Ba4CaTe5 in R-3m, No. 166 by GW (G₀W₀@HSE06) => calculated lowest direct band-gap energy E_dir 3.183 eV
ScNb4Fe5 in P4/mmm, No. 123 by MS-B86bl => volume per atom 14.4 Å3/atom